DFT results

formula  space group  system  functional  remark  result
Al3Ru2  I4/mmm  vanadium diffusing by the vacancy mechanism, Al-site substitutional–vacancy pair, vacancy also on the Al site  optB86b-vdW on r²SCAN geometries  not checked against measurements; activation energies built on it missed their lab check  migration energy in the (001) plane 1.11 eV; upper bound on the barrier to 3D long-range migration, Em 3.50 eV; highest transition-state energy among the impurity hops, referenced to the ground-state impurity–vacancy complex 1.11 eV
a 4-atom Mg cluster on monolayer MoTe2  -  lowest flat-lying form  r²SCAN+rVV10  -  shortest Mg-Mg internuclear distance in the cluster 3.08 Å; shortest distance to a surface Te atom 3.09 Å; net Bader charge of the cluster 1.98 e; cluster net spin magnetic moment from Hirshfeld analysis 0.0 μB; E_adh, frozen free-cluster reference (positive = bound) 2.11 eV
loss of one H atom from adsorbed CH4 to the Rh(100) surface, leaving CH3* and H*  -  -  harmonic transition-state theory on RPBE//rev-vdW-DF2  -  log10(k_rev/s⁻¹) at 300 °C, per site at unit coverages 9.5; log10 of the fraction of gas-phase collisions with the surface that lead to reaction at 300 °C -8.2
amorphous phase of Ti30Si45O25  -  from a melt-quench simulation  PBEsol  its elements have begun to separate, so it may depend on the cell's size; a learned potential made the glass  density of states at the Fermi energy N(EF) 0.44 states/(eV atom)